Formula & Space group & System & Theory & Remark & Result \\
\hline
Ag2 Pd5 Te1 & I4mm & +1.2% strain applied along the [001] axis & optB88-vdW & - & mean density of states in a window of roughly ±0.2 eV centred on E$_{F}$ 0.481 states/eV per atom \\
Fe1 H6 Li1 Na2 & Fm-3m & - & LDA (VWN) & doubtful: the run may have ended in a false, metastable or unconverged electronic or spin state & mean density of states in a window of roughly ±0.2 eV centred on E$_{F}$ 1.315 states/eV per atom; largest local magnetic moment (spin contribution) 0.000 Bohr magnetons \\
Cl5 Lu2 O2 & Cmmm & at the lattice parameters of U$_{2}$O$_{2}$Cl$_{5}$ & TASK & - & mean density of states in a window of roughly ±0.2 eV centred on E$_{F}$ 1.770 states/eV per atom \\
Bi2 Zn1 & P-3m1 & [1-100], [0001] shear strain component = +1.8% & OFR2 & doubtful: the cells may differ in a second way, such as a distortion that only some of them made, so their differences needn't come from the stated change & mean density of states in a window of roughly ±0.2 eV centred on E$_{F}$ 0.405 states/eV per atom \\
cobalt diboride & Pmmn & - & SG4 & - & mean density of states in a window of roughly ±0.2 eV centred on E$_{F}$ 0.668 states/eV per atom \\
Mg1 Rh1 Si2 & P2$_{1}$/m & - & DFT (r2SCAN) & - & mean density of states in a window of roughly ±0.2 eV centred on E$_{F}$ 0.312 states/eV per atom \\
Ga3 Rh4 Sc1 & Pmmm & - & DFT-PBEsol & - & mean density of states in a window of roughly ±0.2 eV centred on E$_{F}$ 0.310 states/eV per atom \\
Ir2 Pb7 Sn1 & Cm & - & DFT-PBEsol & - & mean density of states in a window of roughly ±0.2 eV centred on E$_{F}$ 0.427 states/eV per atom \\
Ag2 Si2 U1 & P4/nmm & - & mBEEF & - & mean density of states in a window of roughly ±0.2 eV centred on E$_{F}$ 0.598 states/eV per atom; spin polarisation in the vicinity of the Fermi level 37.61 %; largest local magnetic moment (spin contribution) 2.603 Bohr magnetons \\
Al1 B1 N2 & P2$_{1}$/m & - & SOGGA & - & mean density of states in a window of roughly ±0.2 eV centred on E$_{F}$ 0.171 states/eV per atom \\
Cr1 Ir1 & P4/mmm & at the lattice parameters of VIr & MS2 & - & mean density of states in a window of roughly ±0.2 eV centred on E$_{F}$ 0.903 states/eV per atom; average electron speed at the Fermi level 4.861 10⁵ m/s; spin polarisation in the vicinity of the Fermi level 7.03 %; largest local magnetic moment (spin contribution) 1.874 Bohr magnetons \\
Al2 Co1 Cu1 Ni1 & P3m1 & at a pressure of 9 GPa & HLE17 & - & mean density of states in a window of roughly ±0.2 eV centred on E$_{F}$ 0.501 states/eV per atom \\